Computed values

## TiBi4 (space group P4/mcc), (100) surface, 13.9 Å film
PET-OMat-S (machine-learned potential) results
surface energy: 0.10 J/m²

## tetragonal Nb-W-Mo compound Nb5W4Mo(110) surface (space group P4/mmm), 6.8 Å film
PET-OMAD-S (machine-learned potential) results
surface energy: 2.86 J/m²